Crystal  Space group  Method  Result
CaYMo2O8  I-4  r2SCAN+U  average phonon frequency of the Ca atoms 213 1/cm; average phonon frequency of the Y atoms 176 1/cm; average phonon frequency of the Mo atoms 261 1/cm; average phonon frequency of the O atoms 435 1/cm
Ca3MgTe4  P4/mmm  r2SCAN+rVV10  average phonon frequency of the Ca atoms 167 1/cm; average phonon frequency of the Mg atoms 123 1/cm; average phonon frequency of the Te atoms 91 1/cm
Cr3B7O13I  F-43c  r2SCAN+U  average phonon frequency of the Cr atoms 224 1/cm; average phonon frequency of the B atoms 840 1/cm; average phonon frequency of the O atoms 608 1/cm; average phonon frequency of the I atoms 98 1/cm
Ag2BeGeO4  I-4  DFT (r2SCAN)  average phonon frequency of the Ag atoms 81 1/cm; average phonon frequency of the Be atoms 621 1/cm; average phonon frequency of the Ge atoms 290 1/cm; average phonon frequency of the O atoms 458 1/cm